C10H14O4Pt (space group P-1, no. 2), under 6 GPa
functional: HSE06
theoretical minimum direct band gap: 3.188 eV

PbGeSi4N8 (space group I-4, no. 82), +4.5% [100]/[001] shear strain
functional: HSE06
theoretical minimum direct band gap: 3.467 eV
strain-induced change in total energy: 10.96 meV per atom
stress in shear: 7.164 GPa

ZnGa2SnO6 (space group R3, no. 146), uniaxial [11-20] strain of +3%
functional: DSH
theoretical minimum direct band gap: 4.651 eV

InGaAl4Sb4P2 (space group Cm, no. 8), same cell size and shape as InGaAl4Sb4As2
functional: HSE06
theoretical minimum direct band gap: 0.698 eV

Ba2AgSbO6 (space group I4/m, no. 87), uniaxial [001] strain of +2.4%
functional: SCAN0
theoretical minimum direct band gap: 3.212 eV

Ga3AlP2As2 (space group Fmm2, no. 42), +1.5% (100) biaxial strain
functional: HSE06
theoretical minimum direct band gap: 1.986 eV
strain-induced change in total energy: 4.939 meV per atom
average in-plane stress (σ_xx + σ_yy)/2 (tensile > 0): 2.530 GPa

Pb7Se3Te4 (space group R3m, no. 160)
functional: HSE06
theoretical minimum direct band gap: 0.976 eV

Li9BiSb2 (space group Immm, no. 71), +0.75% (001) biaxial strain
functional: DD-r²SCANH
theoretical minimum direct band gap: 1.580 eV

Pb3SnSeTe2S (space group Pmm2, no. 25)
functional: HSE06
theoretical minimum direct band gap: 0.482 eV

ZnPtO3 (space group Cmmm, no. 65)
functional: r²SCAN
theoretical minimum direct band gap: 0.811 eV

C20H20S2 (space group P-1, no. 2), under 1 GPa
functional: PBEsol+D3(BJ)
theoretical minimum direct band gap: 2.641 eV

In2TiSe3 (space group P21/m, no. 11), same cell size and shape as In2ZrSe3
functional: r²SCANh
remark: doubtful
theoretical minimum direct band gap: 0.448 eV

Zn7HgSe7Te (space group P3m1, no. 156), ε = +2% along [0001], all other strain components zero
functional: MVS
theoretical minimum direct band gap: 1.353 eV

KInP2S7 (space group C2), at 1 GPa
functional: HSE06
theoretical minimum direct band gap: 3.255 eV

C3H9IPb (space group P21/m, no. 11)
functional: HSE06+D3(BJ)
theoretical minimum direct band gap: 3.977 eV

SrTa2O6 (strontium metatantalate) (space group C2/m, no. 12), biaxially strained by +1.5% in the (100) plane, cell otherwise fixed
functional: HSE06
theoretical minimum direct band gap: 5.689 eV
m_h* (harmonic average over directions): 1.304 m_0
strain-induced change in total energy: 4.506 meV per atom
average in-plane stress (σ_xx + σ_yy)/2 (tensile > 0): 3.482 GPa
measured: unstrained SrTa2O6 (orthorhombic, Pnma): band gap 4.4 eV

SnO2 (tin(IV) oxide), two-dimensional structure
functional: HSE06@PBE
theoretical minimum direct band gap: 4.868 eV

Na2TlNbO4 (space group I-42m), -1% biaxial strain in the (110) plane
functional: r²SCAN
theoretical minimum direct band gap: 4.023 eV

RbBaAs (space group P-62m, no. 189)
functional: HSE06
theoretical minimum direct band gap: 0.897 eV
m_h* (harmonic average over directions): 0.381 m_0

Pb2STe (space group R-3m)
functional: r²SCAN+rVV10
theoretical minimum direct band gap: 0.875 eV

Pb2SnO4 (lead orthostannate) (space group I4/mmm, no. 139)
functional: AM05
theoretical minimum direct band gap: 2.183 eV

delafossite YCuO2 (space group R-3m), +2% biaxial strain in the (0001) plane
functional: PBEsol
theoretical minimum direct band gap: 2.605 eV

C3H5As3O8 (space group Cmc21)
functional: evGW0@PBEsol
theoretical minimum direct band gap: 4.632 eV

Be6CdHgTe8 (space group F-43m)
functional: HSE06
theoretical minimum direct band gap: 1.898 eV
median optical transition energy: 5.741 eV